Computed values

Within r²SCAN+rVV10, interstitial Ag in cristobalite-like GeSe2 (space group I-42d) is found to have a distance from the Ag atom to its nearest neighbour, Se (charge +1) of 2.62 Å and a distance from the Ag atom to its nearest neighbour, Se (charge -1) of 2.59 Å.